Computed values

Calculations on ZrCl4 adsorbed at the bare (001) face of monoclinic HfO2 (coverage 0.95 per nm², intact) with r2SCAN+rVV10 (remark: partly dissociated, with a bond stretched by over 18%; the surface is metastable, as it has a lower form; a bond of the surface opens) yield a shortest bond from adsorbate Cl to surface Hf of 2.55 Å, a shortest bond from adsorbate Zr to surface O of 2.00 Å and a largest change in Zr-Cl bond length on adsorption of 0.435 Å.